Relaxed structures from a DFT study of SiMe2Cl2 adsorbed on Si(111), with one H on each top Si atom

They can include metastable forms and reference structures, such as a clean host or a free molecule. Learned potentials proposed many of the starting structures, and made any amorphous part.

A slab (C2Cl2H24Si55), relaxed in r2SCAN+rVV10 with the first 27 atoms held:
83
Lattice="11.531 0 0 -5.7655 9.9862 0 0 0 31" pbc="T T F"
H 1.922 1.11 5
H 5.766 1.11 5
H 9.609 1.11 5
H 0 4.438 5
H 3.844 4.438 5
H 7.687 4.438 5
H -1.922 7.767 5
H 1.922 7.767 5
H 5.766 7.767 5
Si 1.922 1.11 6.496
Si 5.766 1.11 6.496
Si 9.609 1.11 6.496
Si 0 4.438 6.496
Si 3.844 4.438 6.496
Si 7.687 4.438 6.496
Si -1.922 7.767 6.496
Si 1.922 7.767 6.496
Si 5.766 7.767 6.496
Si 0 0 7.28
Si 3.844 0 7.28
Si 7.687 0 7.28
Si -1.922 3.329 7.28
Si 1.922 3.329 7.28
Si 5.766 3.329 7.28
Si -3.844 6.657 7.28
Si 0 6.657 7.28
Si 3.844 6.657 7.28
Si 0 0 9.629
Si 3.845 0.001 9.625
Si 7.688 0 9.629
Si -1.921 3.329 9.629
Si 1.922 3.329 9.629
Si 5.767 3.33 9.63
Si -3.844 6.656 9.629
Si 0.001 6.656 9.629
Si 3.845 6.656 9.631
Si 0.001 2.219 10.417
Si 3.845 2.218 10.412
Si 7.689 2.219 10.417
Si -1.921 5.548 10.417
Si 1.923 5.547 10.421
Si 5.767 5.547 10.422
Si -3.841 8.877 10.409
Si 0 8.877 10.411
Si 3.845 8.876 10.416
Si 0.002 2.22 12.769
Si 3.845 2.219 12.762
Si 7.688 2.22 12.769
Si -1.92 5.547 12.769
Si 1.924 5.545 12.774
Si 5.766 5.545 12.776
Si -3.838 8.878 12.758
Si -0.001 8.878 12.76
Si 3.846 8.876 12.768
Si 1.926 1.109 13.526
Si 5.766 1.109 13.527
Si 9.611 1.109 13.529
Si 0.002 4.438 13.535
Si 3.845 4.432 13.534
Si 7.691 4.437 13.535
Si -1.92 7.767 13.526
Si 1.919 7.769 13.523
Si 5.775 7.769 13.521
H 1.927 1.104 15.022
H 5.765 1.105 15.023
H 9.612 1.108 15.026
H -0.003 4.434 15.03
H 3.841 4.41 15.025
H 7.699 4.432 15.03
H -1.921 7.772 15.023
H 1.899 7.781 15.017
H 5.798 7.786 15.014
H 3.864 8.442 16.358
Cl 5.556 5.685 17.294
Cl 2.228 5.718 17.383
C 3.918 8.415 17.447
H 4.829 8.932 17.756
H 3.056 8.957 17.844
Si 3.921 6.676 18.067
C 3.972 6.53 19.908
H 3.973 5.484 20.213
H 4.873 7.005 20.3
H 3.101 7.018 20.352

A slab (C2Cl2H24Si55), relaxed in r2SCAN+rVV10 with the first 27 atoms held:
83
Lattice="11.531 0 0 -5.7655 9.9862 0 0 0 31" pbc="T T F"
H 1.922 1.11 5
H 5.766 1.11 5
H 9.609 1.11 5
H 0 4.438 5
H 3.844 4.438 5
H 7.687 4.438 5
H -1.922 7.767 5
H 1.922 7.767 5
H 5.766 7.767 5
Si 1.922 1.11 6.496
Si 5.766 1.11 6.496
Si 9.609 1.11 6.496
Si 0 4.438 6.496
Si 3.844 4.438 6.496
Si 7.687 4.438 6.496
Si -1.922 7.767 6.496
Si 1.922 7.767 6.496
Si 5.766 7.767 6.496
Si 0 0 7.28
Si 3.844 0 7.28
Si 7.687 0 7.28
Si -1.922 3.329 7.28
Si 1.922 3.329 7.28
Si 5.766 3.329 7.28
Si -3.844 6.657 7.28
Si 0 6.657 7.28
Si 3.844 6.657 7.28
Si 0 -0.001 9.629
Si 3.844 0.001 9.631
Si 7.687 -0.001 9.629
Si -1.922 3.33 9.627
Si 1.923 3.328 9.63
Si 5.764 3.328 9.63
Si -3.843 6.657 9.628
Si -0.001 6.658 9.628
Si 3.844 6.658 9.629
Si -0.001 2.22 10.411
Si 3.844 2.219 10.426
Si 7.689 2.22 10.412
Si -1.921 5.548 10.417
Si 1.921 5.548 10.413
Si 5.767 5.548 10.413
Si -3.842 8.875 10.416
Si 0 8.876 10.417
Si 3.844 8.876 10.417
Si -0.001 2.219 12.76
Si 3.844 2.216 12.783
Si 7.69 2.219 12.76
Si -1.921 5.55 12.769
Si 5.77 5.55 12.764
Si 1.919 5.55 12.764
Si -3.842 8.873 12.766
Si 0 8.875 12.768
Si 3.845 8.876 12.769
Si 1.914 1.105 13.527
Si 5.776 1.107 13.529
Si 9.611 1.11 13.527
Si 0 4.436 13.528
Si 3.845 4.445 13.52
Si 7.689 4.436 13.528
Si -1.921 7.767 13.536
Si 1.923 7.767 13.531
Si 5.767 7.767 13.531
H 1.885 1.092 15.019
H 5.805 1.099 15.021
H 9.611 1.115 15.023
H 0.003 4.434 15.024
H 7.686 4.433 15.024
H 3.845 4.474 15.016
H -1.921 7.762 15.031
H 1.923 7.763 15.027
H 5.769 7.763 15.026
H 2.227 3.132 16.37
H 5.42 3.145 16.42
Cl 3.838 0.3 17.261
C 2.248 3.051 17.459
C 5.356 3.085 17.508
H 1.371 2.486 17.778
H 6.233 2.55 17.875
H 2.183 4.057 17.881
H 5.375 4.099 17.911
Si 3.802 2.223 18.016
Cl 3.77 2.074 20.067
